Calculated properties

DFT (PBEsol) gives ZrSiC2 [Cm] a mean distance from the Zr site to its 4 nearest neighbours of 2.135 Å.
DFT (PBE) predicts that ZrSiN2O [Cm] has a mean distance from the Zr site to its 4 nearest neighbours of 2.070 Å.
DFT (PBE) gives Zr3SiGe2O12 [P2] a mean distance from the Zr site to its 4 nearest neighbours of 1.961 Å.
DFT (PBEsol) predicts that ZrSi2O6 [C2] has a mean distance from the Zr site to its 4 nearest neighbours of 1.949 Å.
DFT (PBEsol) gives ZrSi5Ge6 [C2] a mean distance from the Zr site to its 4 nearest neighbours of 2.627 Å.
DFT (PBEsol) predicts that Zr3GeSi2N8 [Pm] has a mean distance from the Zr site to its 4 nearest neighbours of 2.032 Å.
DFT (PBE) gives ZrSnO4 [P21] a mean distance from the Zr site to its 4 nearest neighbours of 1.956 Å.
r2SCAN meta-GGA predicts that Zr3Ge2SiN8 [Pm] has a mean distance from the Zr site to its 4 nearest neighbours of 2.054 Å.
DFT (PBE) predicts that ZrSnSiO6 [P2] has a mean distance from the Zr site to its 4 nearest neighbours of 1.958 Å.
DFT (PBE) gives SnZrGe3SiN8 [Pm] a mean distance from the Zr site to its 4 nearest neighbours of 2.025 Å.
DFT (PBEsol) predicts that ordered Zr0.5Ti0.5O2 [F-43m] (in the unit cell of GeTiO4) has a mean distance from the Zr site to its 4 nearest neighbours of 1.834 Å.